Simulation summary

FeSc2RuTe6 (P4/mmm) was studied in r2SCAN+rVV10, where its density equals 6.90 g/cm³, its energy above competing phases equals 357 meV/atom, its cohesive energy equals 4.02 eV/atom and its states at Fermi level equals 0.52 per eV per atom.
Within PBEsol+DMFT at 600 K with a fixed double counting, hexagonal Hf2Zr2Mo3Mn5 (P-6m2, No. 187) is found to have a magnetic ions' share of the states at the poorer edge of the gap by DMFT, taken as 0 if there is no gap or a wide band sets it of 0.00 %.
cubic BAs was studied in diffusion Monte Carlo on cohesion (with LDA's fixed nodes, against r2SCAN+rVV10), where its correction by diffusion Monte Carlo to the cohesive energy equals -0.13 eV per atom.
trigonal Ge2N (P-3m1, No. 164) was studied in DFT-r2SCAN, where its magnetic moment equals 0.00 μB per atom.
Ti5VCrBi (Pmm2) (double counting: fixed, bands: pbesol, kelvin: 600) was studied in PBEsol+DMFT at 600 K with a fixed double counting, where its magnetic ions' share of the states at the poorer edge of the gap by DMFT, taken as 0 if there is no gap or a wide band sets it equals 0.00 %.
monoclinic LaCuZrN2 (P21/m, No. 11) was studied in DFT-r2SCAN, where its formation energy equals -1.36 eV per atom.
monoclinic ZnBeWMoN4 (Pm, No. 6) was studied in DFT-r2SCAN, where its shear modulus equals 142 GPa and its Young's modulus equals 365 GPa.
Within DFT-r2SCAN, orthorhombic ScZr3N5 (Cmcm, No. 63) (nonmagnetic calculation) is found to have a formation energy of -1.86 eV per atom.